Calculated properties

delafossite CuInO2 (R-3m) was studied in r2SCAN+U, where its ΔE_f equals -1.42 eV/atom.